DFT results

| Crystal | Space group | Theory | Shear modulus [GPa] | Elastic modulus (E) [GPa] |
|---|---|---|---|---|
| IrCaSi | P4/nmm | PBEsol | 57 | 139 |